Calculated properties

Q: What does rev-vdW-DF2 give for γ-TiAl(110), Al termination, with F in a subsurface interstitial site (indices of the four-atom cell, the most weakly bound atom of an adsorbed layer of 10.2 F atoms/nm² (7 per cell), with the others left on the surface, most stable site 2.15 to 5 Å deep) (remark: this method missed its lab check on pure metals)?
A: The energy relative to adsorbed F is 2.52 eV.

Task: estimate the rev-vdW-DF2 result for interstitially dissolved fluorine just under the stepped (211) face of rhodium (the most weakly bound atom of an adsorbed layer of 5.6 F atoms/nm² (4 per cell), with the others left on the surface, most stable site up to 2.15 Å deep) (remark: this method missed its lab check on pure metals; metastable, as a structure with a displaced host atom lies lower).
Answer: energy relative to adsorbed F 4.35 eV